Within r2SCAN, rhombohedral MgPt₃Ga₃ in R3m is found to have a heat of formation of -0.71 eV/atom.
tetragonal ordered CuIn₀.₅Ga₀.₅Te₂ in I4̄ was studied in derived from AMSET without the carriers' screening of phonons (r2SCAN's bands fitted to HSE06's, with spin-orbit coupling), and from the phonons' Boltzmann equation (r2SCAN), where its ZT_max (p-type, T = 600 K, κph scaled from 300 K) equals 0.356.
MgCd2ZnTe4 in I-4 was studied in HSE06, on the structure from r2SCAN, where its optical dielectric constant ε∞ calculated with HSE06 equals 6.53.
Within optB86b-vdW, half-Heusler TmPtSb is found to have a V/N of 23.1 Å3/atom.
garnet-type Mn₃Al₂Ge₃O₁₂ was studied in r2SCAN+U (remark: the magnetic order is undecided), where its magnetic moment per atom equals 0.00 Bohr magnetons per atom.
Within r2SCAN+rVV10, the (001) surface of Sr14Nb6O29 in P1 (remark: may be polar) is found to have a surface energy σ of 1.11 J/m^2.
Within r2SCAN+rVV10, with independent particles, trigonal Ta₂VSe₆ in P3̄1m (gap: HSE06, wavelength: 365, period: 100, width: 30, height: 150) is found to have a real part of the film's complex refractive index at 365 nm of 2.72 and a k (film, λ = 365 nm) of 1.09.
Within r2SCAN+rVV10, monoclinic YTh₃ in C2/m is found to have a magnetic moment per atom of 0.00 Bohr magnetons per atom.
Within Boltzmann equation in r2SCAN+rVV10, with In's mass set to 69.7, hexagonal InS in P6₃/mmc (temperature: 300, mass of: In, mass: 69.7) is found to have a relative coherence contribution to the lattice thermal conductivity at 300 K (BTE, r2SCAN, one element's mass changed) of 0.31 %, a four-phonon scattering fraction for heat-carrying modes at 300 K from the Boltzmann transport equation with r2SCAN and an altered atomic mass for one element of 16.4 %, a κ-weighted median phonon MFP at 300 K with mass substitution on one element (Boltzmann transport, r2SCAN meta-GGA) of 81.0 nm, a r2SCAN phonon thermal conductivity in the a direction at 300 K from Boltzmann transport theory with one element's mass artificially altered of 19.07 W/mK, a κL along b at 300 K (r2SCAN, phonon BTE, modified mass for one element) of 19.07 W/mK and a phonon thermal conductivity in the c direction at 300 K from the BTE with r2SCAN force constants and one element assigned a different mass of 2.48 W/mK.
Within r2SCAN+U, Sr2Fe2O5 in Ima2 is found to have a highest magnetic moment on any atom of 3.89 μ_B, a saturation magnetization of 0.00 T and an energy advantage of parallel spin alignment over the best alternative arrangement of -238 meV per magnetic atom. Measurements on Sr2Fe2O5 (Pnma) find an ordered moment of 4.5 μB (for Fe, 77 K).
tetragonal Ba₃OTe₂ in P4/nmm was studied in r2SCAN, where its heat of formation equals -2.36 eV/atom.
Within r2SCAN, Hg3Tl3S in P21/m is found to have a phonon-limited resistivity at 300 K along the most conductive direction (r2SCAN) of 53.54 μΩ cm.
tetragonal YCo₂B₂ in I4/mmm was studied in r2SCAN+rVV10, where its magnetic moment per atom equals 0.00 Bohr magnetons per atom.
Within r2SCAN, cubic Sr₂OsH₆ in Fm3̄m is found to have a rigidity modulus of 34 GPa and a Young's modulus (Y) of 85 GPa.
Within r2SCAN, a (303̄1)-oriented hexagonal PrRh₆Ge₄ surface in P6̄m2 is found to have a surface energy σ of 1.81 J/m^2.
Within phonons at Γ and the response to a field (r2SCAN+rVV10), HgZn3Te4 in Pmn21 is found to have an εs (AMSET input) of 11.9 and an effective PO phonon energy ħω_PO of 18 meV.